Simulation summary

| Formula | Symmetry | Theory | Formation energy referenced to the Imm2 phases of GaO and AlO [meV atom⁻¹] |
|---|---|---|---|
| Al3GaO4 | P1 | vdW-DF2 | -37.66 |